r2SCAN meta-GGA run on P42/mnm phase of SnO2 containing 1.1×10²¹ tellurium atoms per cm³ in place of 4.17% of its tin atoms, periodic array of neutral dopants, at the undoped r2SCAN lattice, site symmetry mmm (remark: not checked against measurements) finished: average distance from Te to its nearest neighbors = 2.122 angstrom, smallest first-neighbour distance around tellurium = 2.107 angstrom, longest Te nearest-neighbor bond length = 2.130 angstrom, deviation of the tellurium position from the ideal site = 0.00 angstrom, average first-nearest-neighbor (1NN) distance at the host site prior to substitution = 2.064 angstrom
r2SCAN meta-GGA run on BAs (F-43m) with Te replacing 1.56% of the As atoms (5.7×10²⁰ cm⁻³), periodic array of neutral dopants, at the undoped r2SCAN lattice, site symmetry -43m (remark: not checked against measurements) finished: average distance from Te to its nearest neighbors = 2.220 angstrom, deviation of the tellurium position from the ideal site = 0.00 angstrom, average first-nearest-neighbor (1NN) distance at the host site prior to substitution = 2.072 angstrom